Calculated properties

Formula  Space group  System  Method  Remark  Principal ⁶⁷Zn hyperfine value (smallest in size) [MHz]  Principal ⁶⁷Zn hyperfine value (middle in size) [MHz]  Principal ⁶⁷Zn hyperfine value (largest in size) [MHz]
corundum (Al₂O₃)  -  zinc–chlorine complex (Zn_Al–Cl_O), charge +1, spin 1/2, about C1 symmetry, nucleus: Zn with 3 O at 1.84 to 1.90 Å and 1 Cl at 2.41 Å, part of the defect, 2.77 Å from the atom with the most spin  HSE06  the isotropic part lacks core polarization  -1.77  -3.06  -3.99
GaN  -  vacancy–zinc complex (V_N–Zn_Ga), charge +1, spin 1/2, about Cs symmetry, nucleus: Zn with 3 N at 1.95 to 1.96 Å, part of the defect, 3.5 Å from the atom with the most spin  HSE06  this charge is never the stable one; the isotropic part lacks core polarization  2.89  -6.89  -7.18
AlN  -  zinc–magnesium complex (Zn_Al–Mg_Al), charge -1, spin 1/2, about Cs symmetry, nucleus: Zn with 4 N at 1.97 to 2.11 Å, part of the defect, 2.11 Å from the atom with the most spin  HSE06  the isotropic part lacks core polarization  -29.1  -53.7  -57.2
InGaZnO4  P2/m  Li on Zn's site next to Mg on Zn's site, Ga and Zn ordered in rows, charge 0, spin 1/2, about C1 symmetry, nucleus: Zn with 4 O at 1.97 to 2.03 Å, 2.03 Å from the atom with the most spin  HSE06  the isotropic part lacks core polarization  -13.0  -13.2  -15.4